W2MoS6, two-dimensional (2D) nanosheet by GGA-PBE -> lattice constant a 3.186 Å, lattice constant b 16.55 Å, height between the outermost atoms 3.142 Å
Cs3BrI2 in Cmmm, neutral iodine-site vacancy, 24-atom cell by GGA-PBEsol -> largest spin moment on one atom 0.005 μB
3R-WS2 in R3m, two-dimensional (2D) nanosheet, 4 layers by HSE06@PBE (remark: doubtful) -> electron affinity 3.58 eV
B2 CoAl in Pm-3m, (110) surface plane, 8.0 Å film by GGA-PBE (remark: doubtful: it includes the strain energy of another functional's geometry) -> surface energy 2.18 J/m2
TiNiSi2, (001)-oriented film, about 10 Å thick (on the ordered crystal's own axes), with Hf for the outermost Ti by GGA-PBEsol -> work function 3.36 eV
Mg3ZnO4 in Pm-3m by MACE-MPA-0 (machine-learned potential) -> volume 9.8 Å³/atom
1T-PtSSe, two-dimensional (2D) nanosheet, 1 layer by vdW-DF-C09 (remark: doubtful) -> ionization energy 5.70 eV
CaMn2PAs in P3m1, (11-20) surface plane, 7.5 Å film by MACE-MPA-0 (machine-learned potential) -> surface energy 1.00 J/m2
Al2PAs in R3m, (11-20) surface plane, 9.9 Å film by GGA-PBEsol -> surface energy 0.89 J/m2
WMoSe4 in P-6m2, neutral molybdenum antisite on the selenium site (next to 3 W), 24-atom cell, from the pure elements by rev-vdW-DF2 -> formation energy 4.95 eV
Ni4Co3Pt in P4/mmm, copper dopant on a nickel site (next to 4 Co, 4 Ni and 4 Pt), 6.25% Cu by GGA-PBEsol -> density of states within about 0.4 eV of the Fermi level 1.229 states/eV per atom, spin polarisation near the Fermi level -63.31 %, net spin moment of the cell 30.64 μB, largest spin moment on one atom 1.728 μB
rock-salt NaF in Fm-3m, (001) surface, 11.7 Å film by rSCAN (remark: doubtful: it includes the strain energy of another functional's geometry) -> surface energy 0.39 J/m2
Sc2O3 in R3m, (11-20) surface plane, 10.2 Å film by GGA-PBE -> electron affinity 1.51 eV
FeCo2Pt3 in C2/m, (010) surface plane, 3.8 Å film by GGA-PBE -> density of states within about 0.2 eV of the Fermi level 1.170 states/eV per atom, spin polarisation near the Fermi level -68.29 %, largest spin moment on one atom 3.147 μB
TiGeSi in Fdd2, neutral Ge vacancy, 36-atom cell by GGA-PBEsol -> density of states within about 0.4 eV of the Fermi level 0.463 states/eV per atom
HfZrTi2O8 in P-1 by GGA-PBEsol -> energy of mixing from HfTi3O8 and HfZr3O8 in the C2/m structure 7.821 meV/atom